* LaYPd4Ga2 (P-6m2): r2SCAN meta-GGA average volume of lanthanum atoms by Bader partitioning 21.9 Å³, average volume of yttrium atoms by Bader partitioning 15.1 Å³, average volume of palladium atoms by Bader partitioning 21.4 Å³, average volume of gallium atoms by Bader partitioning 16.9 Å³